DFT results

crystal	theory	remark	harmonic heat capacity (100 K) [J/(g K)]	harmonic heat capacity (150 K) [J/(g K)]	harmonic heat capacity (200 K) [J/(g K)]	harmonic heat capacity (250 K) [J/(g K)]	harmonic heat capacity (300 K) [J/(g K)]	harmonic heat capacity (400 K) [J/(g K)]
non-crystalline Si0.93Mg0.07O0.96N0.64	r2SCAN+rVV10	a learned potential made the glass	0.217	0.371	0.507	0.623	0.721	0.870